Calculated properties

[r2SCAN+rVV10] wurtzite AlN with B on 8.33% of the cation sites, with the dopants filling whole columns along c, stress-free, Al44B4N48 cell, uniform polarization reversal through the layered hexagonal structure (remark: not checked against measurements): switching barrier = 319.6 meV per formula unit, energy of the reversed state relative to the start, with the dopants left in place = 0.0 meV per formula unit
[PBEsol (partly with r2SCAN force constants) + T-matrix and Boltzmann transport] cubic BAs (space group F-43m), N on As's site, neutral, 1e20 defects/cm³ (remark: the same calculation in r2SCAN missed its lab check): lattice thermal conductivity at 300 K (free paths limited by boundaries to 20 nm) = 19.0 W/(m K), lattice thermal conductivity at 300 K (free paths limited by boundaries to 100 nm) = 54.4 W/(m K), lattice thermal conductivity at 300 K (free paths limited by boundaries to 1000 nm) = 127 W/(m K)
[HSE06 ΔSCF] Al2O3/SiO2 on Si(001), Si atom (bonded to 3 Si at 2.37 to 2.38 Å; 0.0 Å from the defect's centre; 0.3 Å into the Si from the Si/SiO2 interface at the channel's lower face) at a Si dangling bond (backed by three Si) (charge -1; 0.3 Å into the Si from the Si/SiO2 interface at the channel's lower face) in a stack (remark: atoms' shifts narrowly missed their lab check; one small model of the interface; the frozen core made Si's shifts 12% too large in test molecules): core-level Si 2p binding-energy shift (relative to the same atom without the defect) = -1.48 eV
[HSE06-D3(BJ)//r2SCAN+rVV10] (0001)-oriented 4H-SiC in which every outermost silicon atom carries one hydrogen atom, etch step (*C)3SiH + HF(g) → (*C)3SiF + H2(g) (HF replacing H), 0.98 nm² surface cell (remark: on the hexagonally stacked one of this polytype's two terraces): calculated gap of the thin slab with its surface states (before the step) = 3.44 eV, highest occupied level of the slab (before the step, relative to vacuum) = -6.51 eV, lowest unoccupied level of the slab (before the step, relative to vacuum) = -3.07 eV, calculated gap of the thin slab with its surface states (at the transition state) = 3.41 eV, calculated gap of the thin slab with its surface states (after the step, with any gaseous product gone) = 3.42 eV, highest occupied level of the slab (after the step, with any gaseous product gone, relative to vacuum) = -6.71 eV